formula & symmetry & system & theory & result \\
\hline
SiGe & #216 & primary Si recoil, PKA bonded to 4 Ge, 144-atom supercell, T = 0 K, recoil about 3° off [-1-1-1] and 68° from the direction to a bonded neighbor, impact parameter 2.1 Å with the Ge atom 4.1 Å ahead & r²SCAN molecular dynamics & maximum excursion d_max of the primary knock-on atom (PKA) following a recoil of 6.91 eV 2.64 Å; maximum excursion d_max of the primary knock-on atom (PKA) following a recoil of 8.29 eV 3.10 Å; maximum excursion d_max of the primary knock-on atom (PKA) following a recoil of 9.09 eV 3.44 Å; maximum excursion d_max of the primary knock-on atom (PKA) following a recoil of 9.95 eV 5.06 Å \\
carborundum & #186 & primary Si recoil, 4H structure, one of the nonequivalent lattice sites, 4-fold coordinated by C, 192-atom simulation cell, T = 0 K, initial velocity along [1 -0.01 -0.99 -0.23] at 4° to a nearest-neighbor direction, aimed 0.1 Å wide of the C atom 1.9 Å ahead & r²SCAN molecular dynamics & maximum excursion d_max of the primary knock-on atom (PKA) following a recoil of 11.9 eV 0.79 Å; maximum excursion d_max of the primary knock-on atom (PKA) following a recoil of 14.3 eV 0.86 Å; maximum excursion d_max of the primary knock-on atom (PKA) following a recoil of 17.2 eV 0.94 Å; maximum excursion d_max of the primary knock-on atom (PKA) following a recoil of 18.8 eV 0.99 Å; maximum excursion d_max of the primary knock-on atom (PKA) following a recoil of 20.6 eV 1.04 Å \\
carbon & #227 & primary C recoil, T = 0 K, 184 atoms, CN = 4 (C), initial velocity along [-1 -0.48 0.9], 16° off the PKA→bonded neighbor vector, impact parameter b = 0.4 Å to C 1.5 Å ahead & r²SCAN molecular dynamics & maximum excursion d_max of the primary knock-on atom (PKA) following a recoil of 11.9 eV 0.60 Å; maximum excursion d_max of the primary knock-on atom (PKA) following a recoil of 20.6 eV 0.76 Å; maximum excursion d_max of the primary knock-on atom (PKA) following a recoil of 24.8 eV 0.85 Å; maximum excursion d_max of the primary knock-on atom (PKA) following a recoil of 29.7 eV 0.98 Å; maximum excursion d_max of the primary knock-on atom (PKA) following a recoil of 35.7 eV 1.19 Å; maximum excursion d_max of the primary knock-on atom (PKA) following a recoil of 42.8 eV 1.46 Å \\
Si3N4 & - & recoiling N atom, β-Si3N4 structure, off the threefold axes, bonded to 3 Si, 182-atom cell at 0 K, kicked about 3° off [-1010], 55° from pointing at a bonded neighbour, on a line that passes 0.5 Å from the N atom 4.1 Å ahead & r²SCAN molecular dynamics & maximum excursion d_max of the primary knock-on atom (PKA) following a recoil of 11.9 eV 1.76 Å; maximum excursion d_max of the primary knock-on atom (PKA) following a recoil of 14.3 eV 2.15 Å; maximum excursion d_max of the primary knock-on atom (PKA) following a recoil of 15.7 eV 2.86 Å; maximum excursion d_max of the primary knock-on atom (PKA) following a recoil of 17.2 eV 3.95 Å \\